DFT results

With DD-RSH-CAM, we obtain for zinc-blende SiGe a computed Eg (direct) of 2.401 eV.

Calculations on ZrGe₂C₃ (Imm2) with TASK yield a computed Eg (direct) of 1.365 eV.

With r2SCAN meta-GGA, we obtain for SrB₂O₄ (Cccm) a computed Eg (direct) of 5.586 eV.

Calculations on ZrLi₂Cl₆ (R3̄) with SG4 yield a computed Eg (direct) of 3.728 eV.